Computed values

1. ZrAl<sub>2</sub>SrO<sub>6</sub> in Imm2, using the BaAl<sub>2</sub>ZrO<sub>6</sub> cell parameters: DFT-PBEsol ⟨d<sub>NN</sub>⟩ 1.990 Å, mean distance d<sub>avg</sub> of the 12 nearest atoms from the Sr site 2.723 Å
2. Zn<sub>3</sub>HgS<sub>2</sub>Se<sub>2</sub> in Amm2, (010) in-plane biaxial strain of +2%: MACE-MPA-0+D3(BJ) (machine-learned potential) V/N 23.2 Å³/atom
3. ZrSnBa<sub>2</sub>O<sub>6</sub> in P4/mmm: DFT-PBE compression modulus 140 GPa
4. theta-Al2O3 in C2/m: PET-OMat-S+D3(BJ) (machine-learned potential) lowest zone-centre optic mode frequency (negative when imaginary) 203.9 cm⁻¹
5. CoCu in P3m1, -0.75% biaxial strain in the (0001) plane: MEAM (force field) V/N 11.4 Å³/atom
6. W<sub>2</sub>MoS<sub>9</sub> in Cmmm: AM05 mean density of states in a window of roughly ±0.4 eV centred on E<sub>F</sub> 0.613 states/eV per atom
7. SnBiSbTe4, sheet: DFT-PBE hole effective mass (harmonic mean over directions) 0.448 m_e
8. K6CTe in P-6m2, on the lattice of K6CSe: DFT-PBEsol ⟨d<sub>NN</sub>⟩ 3.078 Å, mean distance d<sub>avg</sub> of the 5 nearest atoms from the Te site 3.328 Å
9. LiPSe2 in Cc, +2.4% biaxial strain in the (100) plane: DFT-PBE V/N 22.9 Å³/atom
10. Al<sub>2</sub>In<sub>2</sub>PAs<sub>3</sub> in Cm, uniaxial strain ∥ [010]: -1.6%: DFT-PBEsol longest P–X distance (X = first-shell neighbor) 2.558 Å, mean transverse normal strain 0.433 %
11. NiCoMn<sub>2</sub>Sb<sub>2</sub> in R3m: MACE-MPA-0 (machine-learned potential) (remark: without LO-TO splitting) highest phonon wavenumber at q = 0 (without LO–TO splitting) 223 cm⁻¹
12. HfCrTiN3 in Imm2: SevenNet-0 (machine-learned potential) V/N 10.2 Å³/atom
13. rock-salt NaBr in Fm-3m: GW (G0W0@PBEsol) computed electronic band gap 6.65 eV [experiment: band gap 7.4 eV]
14. Ba2PbTi3O9 in P4/mmm: SevenNet-0 (machine-learned potential) V/N 12.9 Å³/atom
15. Zn<sub>4</sub>SeTe<sub>3</sub> in I-42m: SCAN average electron effective mass 0.10 m_e
16. InNi<sub>4</sub>Si in P-6m2: SevenNet-l3i5 (machine-learned potential) elastic constant C<sub>44</sub> 17.44 GPa
17. NbTa<sub>3</sub>O<sub>10</sub> in Amm2, uniaxial strain ∥ [100]: +0.5%: DFT-PBEsol a 7.178 Å, lattice constant b 7.142 Å, cell parameter along the c axis 9.450 Å, density 5.455 g/cm³, ⟨d<sub>NN</sub>⟩ 1.867 Å, min. Nb–1NN distance 1.855 Å
18. NiCo<sub>2</sub>Fe in I4/mmm: SevenNet-l3i5 (machine-learned potential) elastic constant C<sub>44</sub> 151.3 GPa, VRH Poisson's ratio 0.299
19. bcc Nb: DFT-PBE compression modulus 173 GPa [experiment: bulk modulus 170.3 GPa (bcc, polycrystal, 298 K)]
20. Ga2AlP2Sb in Imm2, -2.25% biaxial strain in the (001) plane, other dimensions held: GLLB-SC computed min. direct gap 1.466 eV
21. CoCaO<sub>2</sub> in P4/mmm: vdW-DF-cx (remark: without LO-TO splitting) highest phonon wavenumber at q = 0 (without LO–TO splitting) 622 cm⁻¹
22. Al<sub>5</sub>Eu<sub>2</sub>Ba<sub>2</sub> in P6<sub>3</sub>/mmc: PBE+U V/N 29.4 Å³/atom
23. Ga<sub>2</sub>Tl<sub>2</sub>SeTe<sub>3</sub> in Pma2: DFT-PBEsol V/N 29.2 Å³/atom
24. AlLaLi<sub>2</sub> in Fm-3m: MACE-MPA-0 (machine-learned potential) (remark: without LO-TO splitting) highest phonon wavenumber at q = 0 (without LO–TO splitting) 304 cm⁻¹